According to DFT-r2SCAN, a random alloy of Ni3Si0.75Ge0.25 (Pm-3m) has a mixing enthalpy ΔH_mix of 1.7 meV per atom, a regular-solution interaction parameter of 0.036 eV per shared site, a ρ_calc of 8.47 g/cm^3 and a relative volume of mixing ΔV_mix/V_Vegard of 0.0 %.
At the DFT-r2SCAN level, a random alloy of ScInN (Sc fraction 0.754) (Fm-3m, no. 225) shows a mixing enthalpy ΔH_mix of 26.9 meV per atom, a regular-solution interaction parameter of 0.290 eV per shared site, a ρ_calc of 5.41 g/cm^3 and a relative volume of mixing ΔV_mix/V_Vegard of 0.2 %.
According to DFT-r2SCAN, a random alloy of HfN0.733C0.267 (Fm-3m, no. 225) has a mixing enthalpy ΔH_mix of -51.2 meV per atom, a regular-solution interaction parameter of -0.524 eV per shared site, a ρ_calc of 13.46 g/cm^3 and a relative volume of mixing ΔV_mix/V_Vegard of 0.1 %.
According to DFT-r2SCAN, a random alloy of LaYBiO2 (I4/mmm, no. 139) has a mixing enthalpy ΔH_mix of 6.0 meV per atom, a regular-solution interaction parameter of 0.060 eV per shared site, a ρ_calc of 7.06 g/cm^3 and a relative volume of mixing ΔV_mix/V_Vegard of 0.8 %.
According to DFT-r2SCAN, a random alloy of BaZr0.619Sn0.381O3 (Pm-3m, no. 221) has a mixing enthalpy ΔH_mix of -13.8 meV per atom, a regular-solution interaction parameter of -0.293 eV per shared site, a ρ_calc of 6.54 g/cm^3 and a relative volume of mixing ΔV_mix/V_Vegard of -0.1 %.
At the DFT-r2SCAN level, a random alloy of Fe0.75Mn0.25Pd (P4/mmm) shows a mixing enthalpy ΔH_mix of 40.7 meV per atom, a regular-solution interaction parameter of 0.434 eV per shared site, a net spin magnetization of 1.88 Bohr magnetons per atom, a ρ_calc of 9.58 g/cm^3 and a relative volume of mixing ΔV_mix/V_Vegard of 0.7 %.
At the DFT-r2SCAN level, a random alloy of Ba4Nb0.25Ta1.75O9 (P63/m) shows a mixing enthalpy ΔH_mix of -0.1 meV per atom, a regular-solution interaction parameter of -0.006 eV per shared site, a ρ_calc of 6.45 g/cm^3 and a relative volume of mixing ΔV_mix/V_Vegard of 0.0 %.
According to DFT-r2SCAN, a random alloy of Y3In3WO12 (R-3) has a mixing enthalpy ΔH_mix of 12.5 meV per atom, a regular-solution interaction parameter of 0.159 eV per shared site, a ρ_calc of 6.64 g/cm^3 and a relative volume of mixing ΔV_mix/V_Vegard of 0.7 %.
According to DFT-r2SCAN, a random alloy of La3Ir0.125Ta0.875O7 (Cmcm, no. 63) (remark: The cell didn't keep the structure that is given, since the atoms of one kind of site moved 0.14 Å together, so its values are those of a distorted form) has a mixing enthalpy ΔH_mix of 0.6 meV per atom, a regular-solution interaction parameter of 0.064 eV per shared site, a ρ_calc of 7.16 g/cm^3 and a relative volume of mixing ΔV_mix/V_Vegard of 0.4 %.
At the DFT-r2SCAN level, a random alloy of Ti1.5Ta1.5AlC2 (P63/mmc, no. 194) shows a mixing enthalpy ΔH_mix of -30.5 meV per atom, a regular-solution interaction parameter of -0.244 eV per shared site, a ρ_calc of 8.44 g/cm^3 and a relative volume of mixing ΔV_mix/V_Vegard of 0.0 %.
At the DFT-r2SCAN level, a random alloy of Cr0.75Ni0.25Si (P213, no. 198) shows a mixing enthalpy ΔH_mix of -1.3 meV per atom, a regular-solution interaction parameter of -0.014 eV per shared site, a net spin magnetization of 0.16 Bohr magnetons per atom, a ρ_calc of 5.68 g/cm^3 and a relative volume of mixing ΔV_mix/V_Vegard of -0.6 %.
According to DFT-r2SCAN, a random alloy of GdDyO3 (Ia-3, no. 206) has a mixing enthalpy ΔH_mix of 2.1 meV per atom, a regular-solution interaction parameter of 0.021 eV per shared site, a net spin magnetic moment excluding Dy 4f moments of 0.00 Bohr magnetons per atom, a ρ_calc of 7.98 g/cm^3 and a relative volume of mixing ΔV_mix/V_Vegard of 0.0 %.
According to DFT-r2SCAN, a random alloy of MnCo0.25Ni0.75Si (Pnma, no. 62) has a mixing enthalpy ΔH_mix of 8.1 meV per atom, a regular-solution interaction parameter of 0.130 eV per shared site, a net spin magnetization of 1.07 Bohr magnetons per atom, a ρ_calc of 6.57 g/cm^3 and a relative volume of mixing ΔV_mix/V_Vegard of -0.3 %.
According to DFT-r2SCAN, a random alloy of RuSi0.5Sc0.5 (Pm-3m, no. 221) has a mixing enthalpy ΔH_mix of -98.6 meV per atom, a regular-solution interaction parameter of -0.789 eV per shared site, a ρ_calc of 8.05 g/cm^3 and a relative volume of mixing ΔV_mix/V_Vegard of -0.3 %.
According to DFT-r2SCAN, a random alloy of Nb0.5Ta0.5Al3 (I4/mmm, no. 139) has a mixing enthalpy ΔH_mix of -0.8 meV per atom, a regular-solution interaction parameter of -0.013 eV per shared site, a ρ_calc of 5.76 g/cm^3 and a relative volume of mixing ΔV_mix/V_Vegard of 0.0 %.
According to DFT-r2SCAN, a random alloy of Mg0.5Zn0.5WO4 (P2/c, no. 13) has a mixing enthalpy ΔH_mix of -0.3 meV per atom, a regular-solution interaction parameter of -0.007 eV per shared site, a ρ_calc of 7.40 g/cm^3 and a relative volume of mixing ΔV_mix/V_Vegard of 0.0 %.